At the PBEsol level, CsPSSe2 (space group Immm) (uniaxial [100] strain of +0.8%) shows an energy relative to the unstrained cell of 0.168 meV/atom and a uniaxial stress, positive in tension of 0.210 GPa.

According to PET-OMat-S+D3(BJ) (machine-learned potential), CdI2-type tin diselenide (uniaxial [11-20] strain of +1.5%) has an energy relative to the unstrained cell of 1.042 meV/atom and a uniaxial stress, positive in tension of 0.755 GPa.

At the vdW-DF level, Si2CGe (space group Pmm2) (uniaxial [010] strain of -2.25%) (remark: doubtful) shows an energy relative to the unstrained cell of 4.830 meV/atom.

At the MS2 level, Au3Cu (space group Pm-3m) (under +2.4% shear between [110] and [001]) shows an energy relative to the unstrained cell of 0.539 meV/atom and a shear stress of 0.895 GPa.

At the MACE-MPA-0 (machine-learned potential) level, Sr2Sb2O2S3 (space group C2/m) (+2.4% biaxial strain in the (001) plane) shows an energy relative to the unstrained cell of 7.054 meV/atom and a mean in-plane stress, positive in tension of 2.017 GPa.

According to PET-MAD-S 1.6 (machine-learned potential), CuInAl3GaO8 (space group R3m) (-1.5% isotropic strain within the (0001) plane) has an energy relative to the unstrained cell of 4.739 meV/atom and a mean in-plane stress, positive in tension of -5.161 GPa.

At the GFN1-xTB (tight binding) level, SnSi7 (space group I-42m) (-1% isotropic strain within the (001) plane) shows an energy relative to the unstrained cell of 1.788 meV/atom and a mean in-plane stress, positive in tension of -1.265 GPa.

According to HSE06, L12 Pd3Sn (space group Pm-3m) ((111) in-plane biaxial strain of +1.5%, no out-of-plane cell relaxation) has an energy relative to the unstrained cell of 8.356 meV/atom and a mean in-plane stress, positive in tension of 5.228 GPa.

At the r2SCAN level, half-Heusler HfPtGe (+0.8% isotropic strain within the (111) plane) shows an energy relative to the unstrained cell of 2.226 meV/atom and a mean in-plane stress, positive in tension of 2.396 GPa.

According to GFN1-xTB (tight binding), Ga3AlPAs3 (space group Pmm2) (+0.5% isotropic strain within the (001) plane) has an energy relative to the unstrained cell of 0.300 meV/atom and a mean in-plane stress, positive in tension of 0.412 GPa.

At the GFN1-xTB (tight binding) level, Ag2CdI4 (silver cadmium iodide) (space group I-42m) (+1.2% isotropic strain within the (100) plane) shows an energy relative to the unstrained cell of 0.482 meV/atom and a mean in-plane stress, positive in tension of 0.170 GPa.

At the r²SCAN+D4 level, In3Ga2P2Sb3 (space group R3m) (uniaxial [0001] strain of -1%) shows an energy relative to the unstrained cell of 0.889 meV/atom and a uniaxial stress, positive in tension of -0.998 GPa.

According to rigid-ion Morse (force field), rock salt calcium oxide (space group Fm-3m) ((110) in-plane biaxial strain of +2%, no out-of-plane cell relaxation) has an energy relative to the unstrained cell of 8.964 meV/atom and a mean in-plane stress, positive in tension of 5.001 GPa.

At the PBEsol level, CsSrBiBr6 (space group P312) (-1.6% isotropic strain within the (11-20) plane) shows an energy relative to the unstrained cell of 0.593 meV/atom and a mean in-plane stress, positive in tension of -0.135 GPa.

According to r2SCAN, SrAl4O7 (strontium dialuminate) (space group C2/c) (uniaxial [010] strain of -2%) has an energy relative to the unstrained cell of 2.716 meV/atom and a uniaxial stress, positive in tension of -3.279 GPa.

According to rVV10, NaGaAs (space group C2/m) (under +3.38% shear between [001] and [010]) has an energy relative to the unstrained cell of 0.996 meV/atom and a shear stress of 0.388 GPa.

According to r2SCAN, Na2TiTeO6 (space group R3) (-2.4% biaxial strain in the (0001) plane) has an energy relative to the unstrained cell of 13.76 meV/atom and a mean in-plane stress, positive in tension of -7.584 GPa.

According to vdW-DF, MgCd2Hg2Se5 (space group I-4m2) (uniaxial [110] strain of -1.2%) has an energy relative to the unstrained cell of 0.282 meV/atom and a uniaxial stress, positive in tension of -0.233 GPa.

At the PET-OMAD-S (machine-learned potential) level, Rh3Ag2Sb (space group P-3m1) (-2.4% isotropic strain within the (0001) plane) shows an energy relative to the unstrained cell of 20.41 meV/atom and a mean in-plane stress, positive in tension of -9.052 GPa.

According to r²SCAN+D4+SOC, Cu2ZnSiS2Te2 (space group C2) (+0.75% isotropic strain within the (001) plane) has an energy relative to the unstrained cell of 0.821 meV/atom and a mean in-plane stress, positive in tension of 0.807 GPa.

At the r2SCAN level, MgCu2SiSeTe3 (space group Cm) (+0.75% isotropic strain within the (001) plane) shows an energy relative to the unstrained cell of 0.611 meV/atom and a mean in-plane stress, positive in tension of 0.495 GPa.

At the optB88-vdW level, InSbSeTe2 (space group C2/m) (+3% uniaxial strain along [010]) shows an energy relative to the unstrained cell of 4.018 meV/atom and a uniaxial stress, positive in tension of 1.362 GPa.

At the PBEsol level, BaCF (space group C2/m) (-1.2% biaxial strain in the (001) plane) shows an energy relative to the unstrained cell of 1.578 meV/atom and a mean in-plane stress, positive in tension of -1.028 GPa.

At the BEEF-vdW level, InAlP2 (space group P-4m2) (+1.5% biaxial strain in the (110) plane, other dimensions held) shows an energy relative to the unstrained cell of 5.021 meV/atom and a mean in-plane stress, positive in tension of 2.217 GPa.

At the GFN1-xTB (tight binding) level, In2GaAlP4 (space group Cm) (-2.4% isotropic strain within the (100) plane) shows an energy relative to the unstrained cell of 12.21 meV/atom and a mean in-plane stress, positive in tension of -3.514 GPa.

At the PET-MAD-S 1.6 (machine-learned potential) level, zinc blende indium nitride (uniaxial [110] strain of +1%) shows an energy relative to the unstrained cell of 0.604 meV/atom and a uniaxial stress, positive in tension of 1.327 GPa.

According to r2SCAN, MgO (space group Fm-3m) (+1.5% shear strain between [001] and [110]) has an energy relative to the unstrained cell of 1.019 meV/atom and a shear stress of 2.350 GPa.

According to r2SCAN, GaNbO4 (gallium niobate) (space group C2/m) (-0.75% isotropic strain within the (001) plane) has an energy relative to the unstrained cell of 1.614 meV/atom and a mean in-plane stress, positive in tension of -2.705 GPa.

According to r²SCAN+D3(BJ), BiSb3S4Te2 (space group Cm) (uniaxial [010] strain of -1%) has an energy relative to the unstrained cell of 0.614 meV/atom and a uniaxial stress, positive in tension of -0.738 GPa.

At the MACE-MPA-0 (machine-learned potential) level, Pd2CuSn4 (space group R-3m) (+0.8% biaxial strain in the (10-10) plane) shows an energy relative to the unstrained cell of 0.592 meV/atom and a mean in-plane stress, positive in tension of 0.553 GPa.

At the r2SCAN level, CuPN2 (space group I-42d) (uniaxial [110] strain of +1.5%) shows an energy relative to the unstrained cell of 1.584 meV/atom and a uniaxial stress, positive in tension of 3.809 GPa.

At the PBEsol level, InGa3AsBi3 (space group Amm2) (+0.5% isotropic strain within the (001) plane) shows an energy relative to the unstrained cell of 0.297 meV/atom and a mean in-plane stress, positive in tension of 0.300 GPa.